Hf5Si4(100) slab (P41212, tetragonal) by DFT (r2SCAN) => surface energy 2.10 J/m2